{"formula": "CuAuSb", "sg": "P2_13", "xc": "DFT-r2SCAN", "theoretical band-gap energy [eV]": 0.00}
{"formula": "Co4NiGe2", "sg": "R-3m", "case": "under biaxial strain of -1.5% in the (0001) plane", "xc": "BEEF-vdW", "theoretical band-gap energy [eV]": 0.00}
{"formula": "C3I3N3", "sg": "R-3c", "xc": "optB88-vdW", "theoretical band-gap energy [eV]": 2.69}
{"formula": "gamma-MgH2", "sg": "Pbcn", "xc": "DD-r2SCANH", "theoretical band-gap energy [eV]": 5.75}